First-principles data

| Crystal | Symmetry | Case | measured | Functional | E_form [eV/atom] |
|---|---|---|---|---|---|
| trigonal CoGaNbS₅ | P3̄m1 | - | - | r2SCAN+rVV10 | -0.84 |
| Sr8Mo8O23 | I4/mmm | - | - | r2SCAN meta-GGA | -2.57 |
| rhombohedral PO₂ | R3m | - | - | r2SCAN+rVV10 | -1.93 |
| tetragonal Au₂AgGa | I4̄ | - | - | DFT (PBEsol) | -0.12 |
| tetragonal Zn₂InAsN₄ | I4̄ | - | - | r2SCAN meta-GGA | -0.09 |
| tetragonal La₂TiAu₄O₂ | I4/mmm | - | - | r2SCAN meta-GGA | -1.64 |
| orthorhombic Si₂O₃(CO₃) | Pmn2₁ | - | - | r2SCAN+rVV10 | -2.37 |
| AlTi3N5 | I41/amd | - | - | r2SCAN meta-GGA | -1.55 |
| triclinic AuWSe₃ | P1̄ | without spin polarization | - | r2SCAN+rVV10 | -0.36 |
| trigonal MnScTi₄Se₁₂ | P3̄1m | - | - | r2SCAN+rVV10 | -1.22 |
| tetragonal BaWF₈ | P4nc | - | - | r2SCAN meta-GGA | -3.27 |
| orthorhombic TmSc₃O₆ | Pcca | - | - | r2SCAN meta-GGA | -3.88 |
| CuAu3TeSe | R3m | - | - | HSE06+D3 | 0.17 |
| monoclinic TiSi₂N₄ | P2₁/m | - | - | r2SCAN meta-GGA | -1.30 |
| BeSnN2 | I-42d | - | - | r2SCAN+rVV10 | -0.50 |
| As2Te3 | P21/c | - | As2Te3 (C2/m): formation enthalpy -38 kJ/mol | r2SCAN+D4 | 0.02 |